An In atom (bonded to 5 O; 3.10 Å from the defect) at an O vacancy holding one H (charge -1; as H on metal; the missing O was bonded to 3 In; nearest metals In at 1.9 Å, In at 2.0 Å, In at 2.2 Å, Zn at 3.0 Å and In at 3.1 Å) in a-InGaZnO4 was studied in HSE06 on r²SCAN geometries (remark: such values missed their lab check, which had only other elements; a learned potential made the glass; it may ionize in a larger cell; metals trap two of the electrons, and in HSE06 such forms are almost never as stable as charge +1), where its nuclear quadrupole interaction constant C_Q(¹¹⁵In) equals 282 MHz.